First-principles data

We ran HSE06//r2SCAN+rVV10 on a single Cl adatom on bare AlN(10-10) (remark: the same calculation in r2SCAN+rVV10 missed its lab check on barriers) and found that its hopping diffusion barrier in the second easiest direction is 1.758 eV. We ran rev-vdW-DF2 on a single Rh adatom on bare NiSi(010), in the setting Pnma, whose b is the shortest axis (remark: the same calculation in r2SCAN+rVV10 missed its lab check on barriers; the thin slab distorts; the surface is metastable, as it has a lower form) and found that its hopping diffusion barrier in the second easiest direction is 2.778 eV.